Computed values

Calculations on the (100) surface of Fe8Al2Si [C2/m] (5.0 Å film) with HISS yield a vacuum work function of 3.9 eV.

With PBEsol, we obtain for Ca incorporated on the Y sublattice in Y-Cu-Al compound YCu2Al3 [P6/mmm] (1 out of 6) a substitution energy of 0.6 eV.

With PBEsol, we obtain for the (10-11) surface of KRuO3 [R-3m] (8.9 Å film) a N(E) within ~0.2 eV of EF of 0.568 states/eV per atom.

With PBEsol, we obtain for the (100) surface of Hf2MoSi2 [P4/mbm] (13.2 Å film) a surface formation energy of 2.8 J/m^2.